Simulation summary

DFT-r2SCAN run on CuAl₃As₂Se₂ in P4̄m2 finished: κ_L along a at room temperature (BTE, r2SCAN) = 12.48 W/mK, κ_L along b at room temperature (r2SCAN, phonon BTE) = 12.48 W/mK, c-axis lattice thermal conductivity at room temperature from the Boltzmann transport equation with r2SCAN = 5.92 W/mK, phonon mean free path at 50% cumulative lattice thermal conductivity at room temperature (BTE, r2SCAN) = 96.5 nm, direction-averaged phonon thermal conductivity of the isotopically pure crystal at room temperature from the Boltzmann transport equation with r2SCAN = 10.44 W/mK, r2SCAN four-phonon scattering fraction for heat-carrying modes at room temperature = 15.4 %
r2SCAN, at 300 K with vibrations run on Zr4AlC2 in Cmcm finished: vibrationally corrected r²SCAN volume at room temperature = 16.88 Å^3/atom
PBE0 run on BaCu₂O₂ in I4₁/amd (remark: without LO-TO splitting) finished: maximum zone-center phonon frequency (no LO-TO splitting) = 609 1/cm
Meep, on r2SCAN run on La4ZrN5 in I4 finished: wire-grid polarizer extinction ratio at 248 nm = 35.7 dB, WGP transmittance at 248 nm = 43 %
r2SCAN+rVV10 run on In₄As₃Te (112) surface in I4̄2m finished: surface energy σ = 0.42 J/m²
DFT-r2SCAN run on PdAu₄In₂ in Cmmm finished: electrical resistivity due to phonon scattering at room temperature in the direction of highest conductivity, calculated with r²SCAN = 14.25 micro-ohm cm, ratio of the largest to the smallest principal resistivity calculated with r2SCAN = 1.34, phonon-limited resistivity at 77 K from the Ziman formula (r2SCAN) = 3.55 micro-ohm cm, r2SCAN relative temperature coefficient of the electron-phonon resistivity, d(ln ρ)/dT, at room temperature = 0.340 % per K, electron transport lifetime τ_tr at room temperature (Drude model, r2SCAN) = 8.8 fs, r2SCAN plasma frequency = 5.95 eV
DFT-HSE06 run on Ga₂GeO₄F₂ in Pnma finished: heat of formation = -2.16 eV atom⁻¹
DFT-r2SCAN run on Tb₃CuGa₃ in C2/m finished: incompressibility = 77 GPa
DFT-r2SCAN run on CrThN₂ in Pmmn finished: shear modulus = 117 GPa, tensile modulus = 291 GPa
DFT-r2SCAN run on Ba2IrO5 in Pnma finished: incompressibility = 90 GPa
Boltzmann equation in r2SCAN run on Gd3CdAlS7 in P63 (remark: without scattering by spins) finished: κ_L,max/κ_L,min (r2SCAN, 300 K) = 1.48, smallest principal value of the lattice thermal conductivity tensor at room temperature calculated with the r²SCAN functional = 1.25 W/mK, Tr(κ_L)/3 at room temperature from DFT (r2SCAN) and the Boltzmann transport equation = 1.45 W/mK
DFT-HSE06 run on Ga₅As₃Se₃ in Pmm2 finished: a-axis lattice thermal conductivity at room temperature (BTE, HSE06) = 14.39 W/mK, lattice contribution to the thermal conductivity along b at room temperature (Boltzmann transport, HSE06 hybrid functional) = 6.03 W/mK, phonon thermal conductivity along c at room temperature from Boltzmann transport calculations with the HSE06 hybrid functional = 8.91 W/mK, thermal-conductivity-weighted median phonon mean free path at room temperature from HSE06 BTE calculations = 107.5 nm, κ_L,avg (300 K, isotopically pure, BTE, HSE06) = 10.07 W/mK, relative contribution of four-phonon processes to the scattering of heat-carrying modes at room temperature, from the Boltzmann transport equation with HSE06 = 16.0 %
r2SCAN+rVV10 run on Pd₅InSe in P4/mmm finished: heat of formation = -0.41 eV atom⁻¹
DFT-r2SCAN run on Dy₂MgTiO₆ in P2₁/c finished: density = 7.29 g cm⁻³, energy above the convex hull of competing phases = -6 meV per atom
DFT-r2SCAN run on Bi₄AsTe₇ in P3̄m1 finished: spectral bandwidth of optical hyperbolicity = 0.00 eV, CIELAB chroma C*_ab = 2, CIE 1976 lightness (L*) = 91, a* (redness/greenness) = 0.00, b* color value (+ yellow, − blue) = -2, lowest principal plasma energy = 1.26 eV
r2SCAN+rVV10 run on In₂GaSn in P4/mmm finished: heat of formation = 0.10 eV atom⁻¹
r2SCAN+rVV10 run on HgTeI in C2/m finished: density = 6.85 g cm⁻³, energy above the convex hull of competing phases = 21 meV per atom, cohesive energy E_c = 1.80 eV atom⁻¹
r2SCAN+rVV10 run on In2TeSe4 in C2/m finished: magnetic moment per atom = 0.00 Bohr magnetons per atom
DFT-r2SCAN run on PrSbTe in P4/nmm finished: heat of formation = -1.38 eV atom⁻¹
r2SCAN, Reuss's bound at 300 K run on Cs₂Li₂TiO₄ in P1̄ finished: r2SCAN Reuss-averaged bulk modulus at room temperature = 33.2 GPa
r2SCAN+rVV10 run on Ga₂BiSb (102) surface in I4̄2d finished: surface energy σ = 0.60 J/m²
r2SCAN+U run on Li4V7O12 in P21 finished: frequency of the lowest-lying optical mode = 118 1/cm
DFT-HSE06 run on Hf₂ZrN₄ in Pnma finished: heat of formation = -1.72 eV atom⁻¹
DFT-r2SCAN run on Sc4Bi3Se in Cmmm finished: median-to-maximum ratio of the plasma frequencies along the three principal axes = 0.97, solar absorptivity of a planar surface = 57 %, luminous transmittance in daylight (10 nm film) = 32 %, −ε_1/ε_2 at 633 nm = 0.00, power reflection coefficient at 633 nm = 41 %, 633 nm reflectivity contrast between light polarizations = 2 points